PBEsol on HSE06 geometries predicts that the chlorine-yttrium pair (Cl_O–Y_Zr) in m-ZrO2 (charge +1, spin 1/2, on the O site with 3 Zr at a mean 2.09 Å, about C1 symmetry, nucleus: Zr with 6 O at 2.02 to 2.30 Å and 1 Cl at 2.47 Å, 2.3 Å from the atom with the most spin) (remark: this charge is never the stable one; the isotropic part is numerically unsure by about 3 MHz; the isotropic part lacks core polarization) has an isotropic hyperfine parameter a for zirconium-91 of 5.51 MHz.

PBEsol on HSE06 geometries predicts that a rhodium dopant on a hafnium site (Rh_Hf) in hafnium zirconium oxide (HfZrO4) (No. 7) (polar orthorhombic phase, Hf and Zr in alternate (001) planes, charge -2, spin 1/2, about C1 symmetry, nucleus: Zr with 7 O at 1.96 to 2.29 Å, 3.49 Å from the atom with the most spin) (remark: hardly checked against measurements for such a metal; the isotropic part is numerically unsure by about 3 MHz; the isotropic part lacks core polarization) has an isotropic hyperfine parameter a for zirconium-91 of 1.66 MHz.